First-principles data

Compound & Symmetry & Theory & Result \\
\hline
rhombohedral AlInMgO4 & R3m & DFT-PBEsol & elastic constant C13 109.4 GPa; elastic constant C33 258.8 GPa; elastic constant C44 71.54 GPa; Poisson's ratio (Hill average) 0.317; longitudinal speed of sound in a polycrystal 7.215 km/s; transverse speed of sound in a polycrystal 3.736 km/s \\
Al2PAs & R3m & DFT-PBE & elastic constant C13 37.35 GPa; elastic constant C33 149.3 GPa; elastic constant C44 38.26 GPa \\
hexagonal Al2SSe & P63mc & PBE+D3(BJ) & elastic constant C13 9.65 GPa; elastic constant C33 37.84 GPa; elastic constant C44 8.68 GPa; Poisson's ratio (Hill average) 0.251 \\
rhombohedral Al2As4Ga3P & R3m & DFT-PBE & elastic constant C13 30.57 GPa; elastic constant C33 137.8 GPa; elastic constant C44 37.20 GPa; Poisson's ratio (Hill average) 0.238; Vickers hardness (empirical estimate) 6.345 GPa; longitudinal speed of sound in a polycrystal 5.344 km/s \\